First-principles data

compound; symmetry; theory; valence-band separation Ev1 − Ev2 [eV]
tetragonal BaCuAsS4; I-4; r2SCAN+rVV10; 0.49
orthorhombic Ba3Ca4Sn4; Immm; r2SCAN; 0.03
orthorhombic YMgAlSe4; Imma; r2SCAN+rVV10; 0.00
tetragonal FrInO2; I-42d; r2SCAN; 0.04